## GaAlO3, Sn_Ga defect in a sheet, 1 in every 7 substituted
MACE-MPA-0 (machine-learned potential) results
substitution energy: 2.88 eV

## Sn2SiGeO8 [Pm, #6]
SevenNet-0 (machine-learned potential) results
bulk modulus: 212 GPa

## ordered Mg0.25Zn0.75O [P3m1, #156], N_O defect (site 1 of 4), 1 in every 16 substituted
PBEsol0 results
remark: doubtful
net spin moment of the cell: 1 μB

## LiNiAl2 [Fm-3m], (110) surface, 6.2 Å film
GGA-PBE results
density of states within about 0.2 eV of the Fermi level: 0.422 states/eV per atom

## ordered Mg0.5Cd0.5Te [P3m1, #156], (11-20) slab, film 9.3 angstroms in thickness
DFT-LDA results
ionization energy: 5.78 eV

## ordered AlAs0.5Sb0.5 [P3m1, #156]
GGA-PBEsol results
bulk modulus: 61 GPa

## InGaAl2O6 [R3, #146], Sn_Al defect (site 2 of 2), 1 in every 8 substituted
MACE-MPA-0 (machine-learned potential) results
substitution energy: 4.37 eV

## PtInAl [I-4m2, #119], Ag_Pt defect, 12.5% Ag-doped, under +3.6% (001) epitaxial strain
GGA-PBEsol results
density of states within about 0.4 eV of the Fermi level: 0.389 states/eV per atom

## SrAg2Hg [Cmcm], (001) surface, 3.8 Å film
GGA-PBE results
work function: 4.06 eV

## w-BN [P6_3mc, #186], C_N defect, 1 in every 18 substituted
MACE-MPA-0 (machine-learned potential) results
substitution energy: 2.92 eV

## Mg3Bi [Pm-3m], (111) surface, 7.9 Å film
GGA-PBEsol results
mean distance to the nearest neighbour: 3.177 Å
distance between the film's outermost nuclei: 5.336 Å
shortest distance between two atoms: 3.153 Å

## cassiterite (SnO2), (1 0 0) slab, film 9.5 angstroms in thickness
PBE+D3 results
electron affinity: 7.01 eV
experiment: SnO2 (P42/mnm): electron affinity = 4.9 eV

## ordered In0.75Ga0.25N [P6_3mc, #186]
HSE06@PBE results
calculated widest gap near the Fermi level: 1.244 eV
calculated gap between filled and empty levels: 1.244 eV

## PbFCl-type BaFCl, (1 0 0) slab, film 8.9 angstroms in thickness
GGA-PBE results
calculated band gap: 5.10 eV

## Heusler Co2MnGa [Fm-3m, #225], (1 1 0) slab, film 8.0 angstroms in thickness
GGA-PBEsol results
work function: 4.77 eV

## 2H-LiNbS2 [P6_3/mmc, #194], (10-10) slab, film 8.7 angstroms in thickness
GGA-PBEsol results
mean distance to the nearest neighbour: 2.450 Å
distance between the film's outermost nuclei: 7.723 Å
shortest distance between two atoms: 2.411 Å